First-principles data

* orthorhombic PdPt14Ge (Cmmm): r²SCAN interband imaginary permittivity ε″ at 0.5 eV 128, interband imaginary permittivity ε″ at 0.75 eV 70, interband imaginary permittivity ε″ at 1 eV 42, interband imaginary permittivity ε″ at 1.25 eV 30, interband imaginary permittivity ε″ at 1.5 eV 25, interband imaginary permittivity ε″ at 2 eV 18
* monoclinic Mg2Au6Sn (C2/m): r²SCAN interband imaginary permittivity ε″ at 3 eV 7.4, interband imaginary permittivity ε″ at 5 eV 4.2
* tetragonal FeCo2 (P4/mmm): r²SCAN interband imaginary permittivity ε″ at 0.5 eV 30, interband imaginary permittivity ε″ at 0.75 eV 23, interband imaginary permittivity ε″ at 1 eV 19, interband imaginary permittivity ε″ at 1.25 eV 11, interband imaginary permittivity ε″ at 1.5 eV 12, interband imaginary permittivity ε″ at 2 eV 15
* monoclinic Pd8In2Bi (C2/m): r²SCAN interband imaginary permittivity ε″ at 3 eV 10, interband imaginary permittivity ε″ at 5 eV 6.2
* rhombohedral La2SbS (R-3m): r²SCAN+rVV10 interband imaginary permittivity ε″ at 0.5 eV 23, interband imaginary permittivity ε″ at 0.75 eV 9.3, interband imaginary permittivity ε″ at 1 eV 4.1, interband imaginary permittivity ε″ at 1.25 eV 2.3, interband imaginary permittivity ε″ at 1.5 eV 3.2, interband imaginary permittivity ε″ at 2 eV 5.1
* trigonal La4As2Cl3 (P-3m1): r²SCAN+rVV10 interband imaginary permittivity ε″ at 0.5 eV 18, interband imaginary permittivity ε″ at 0.75 eV 29, interband imaginary permittivity ε″ at 1 eV 16, interband imaginary permittivity ε″ at 1.25 eV 5.3, interband imaginary permittivity ε″ at 1.5 eV 1.8, interband imaginary permittivity ε″ at 2 eV 1.4
* orthorhombic Pt2NiSi (Fmmm): r²SCAN interband imaginary permittivity ε″ at 0.5 eV 61, interband imaginary permittivity ε″ at 0.75 eV 44, interband imaginary permittivity ε″ at 1 eV 36, interband imaginary permittivity ε″ at 1.25 eV 33, interband imaginary permittivity ε″ at 1.5 eV 35, interband imaginary permittivity ε″ at 2 eV 28
* rhombohedral La2RhAg (R3m): r²SCAN interband imaginary permittivity ε″ at 0.5 eV 78, interband imaginary permittivity ε″ at 0.75 eV 38, interband imaginary permittivity ε″ at 1 eV 30, interband imaginary permittivity ε″ at 1.25 eV 18, interband imaginary permittivity ε″ at 1.5 eV 20, interband imaginary permittivity ε″ at 2 eV 17
* orthorhombic LaCu2Al3 (Cmcm): r²SCAN interband imaginary permittivity ε″ at 0.5 eV 53, interband imaginary permittivity ε″ at 0.75 eV 61, interband imaginary permittivity ε″ at 1 eV 59, interband imaginary permittivity ε″ at 1.25 eV 41, interband imaginary permittivity ε″ at 1.5 eV 32, interband imaginary permittivity ε″ at 2 eV 24
* cubic CaPdAuSn (F-43m): r²SCAN interband imaginary permittivity ε″ at 3 eV 6.3, interband imaginary permittivity ε″ at 5 eV 7.3
* Ba6Rh2Au (C2/m): r²SCAN interband imaginary permittivity ε″ at 0.5 eV 36, interband imaginary permittivity ε″ at 0.75 eV 23, interband imaginary permittivity ε″ at 1 eV 20, interband imaginary permittivity ε″ at 1.25 eV 18, interband imaginary permittivity ε″ at 1.5 eV 11, interband imaginary permittivity ε″ at 2 eV 9.3
* cubic YMg2Al (F-43m): r²SCAN interband imaginary permittivity ε″ at 3 eV 14, interband imaginary permittivity ε″ at 5 eV 4.0
* Ca3Pd2Ag7 (R-3m): r²SCAN interband imaginary permittivity ε″ at 0.5 eV 80, interband imaginary permittivity ε″ at 0.75 eV 41, interband imaginary permittivity ε″ at 1 eV 28, interband imaginary permittivity ε″ at 1.25 eV 14, interband imaginary permittivity ε″ at 1.5 eV 9.7, interband imaginary permittivity ε″ at 2 eV 5.8
* hexagonal InSnSb (P63mc): r²SCAN+rVV10 interband imaginary permittivity ε″ at 0.5 eV 46, interband imaginary permittivity ε″ at 0.75 eV 27, interband imaginary permittivity ε″ at 1 eV 54, interband imaginary permittivity ε″ at 1.25 eV 74, interband imaginary permittivity ε″ at 1.5 eV 64, interband imaginary permittivity ε″ at 2 eV 28
* LaCu4Sb3 (P4/mmm): r²SCAN interband imaginary permittivity ε″ at 3 eV 14, interband imaginary permittivity ε″ at 5 eV 9.3
* tetragonal Nb2Ni9Ga (P4/mmm): r²SCAN interband imaginary permittivity ε″ at 0.5 eV 26, interband imaginary permittivity ε″ at 0.75 eV 38, interband imaginary permittivity ε″ at 1 eV 43, interband imaginary permittivity ε″ at 1.25 eV 58, interband imaginary permittivity ε″ at 1.5 eV 54, interband imaginary permittivity ε″ at 2 eV 38